Simulation summary

[optB88-vdW//rev-vdW-DF2] reaction CoCp(CO)2* + O* → CoCp(CO)* + CO2* on Co(0001) (remark: the same calculation in rev-vdW-DF2 missed its lab check; only an estimate, as no saddle converged): activation energy relative to the separately adsorbed reactants = 0.89 eV
[CCSD(T)//ωB97X-D3(BJ)] gas-phase dissociative ionization e⁻ + GaCl2(SMe) → GaCl2⁺ + SMe + 2 e⁻ (remark: not checked against measurements): thermodynamic threshold (T = 0 K) = 11.46 eV
[PBE0-D3(BJ)//ωB97X-D3(BJ)] homogeneous gas reaction in which Nb(CH3O)5 and SiH2Cl2 swap ligands to yield Nb(CH3O)4Cl and SiH2ClOCH3 (remark: not checked against measurements; a lower saddle may exist): H(TS) − ΣH(isolated starting reactants) at 298 K for step 1 of 2 on the singlet path = -15.1 kJ mol⁻¹
[r2SCAN] low-density a-InGaZnO4 (ρ = 5.24 g/cm³), O atom (bonded to 1 In and 2 Ga; 3.40 Å from the defect) at an O vacancy holding two H (charge +2; as one H on metal and a hydroxyl; the missing O was bonded to 2 Ga and 1 Zn; nearest metals Ga at 1.9 Å, Ga at 1.9 Å, Zn at 2.6 Å, In at 3.6 Å and Ga at 3.8 Å) (remark: such values missed their lab check; a learned potential made the glass): oxygen-17 quadrupolar coupling C_Q = 3.16 MHz, asymmetry parameter of the nuclear quadrupole interaction = 0.31